Crystal, Symmetry, Theory, Result
BaPtOsO6, P312, DFT (r2SCAN), site moments (Os) 0.85 μB
Ta2PdS5, Cmcm, r²SCAN+rVV10, sunlight absorbed by an opaque piece 65 %; daylight through a 10 nm film 44 %; width of hyperbolic range 0.00 eV; mean interband ε2 from 800 to 2500 nm 5.7